Compound, Space group, Method, Remark, Mixing enthalpy with respect to Pm-3m BaRa3F8 and Pm-3m BaPb3F8 [meV atom⁻¹]
tetragonal BaRaPb2F8, "P4/mmm, no. 123", SCAN, doubtful: it includes the strain energy of another functional's geometry, 12.59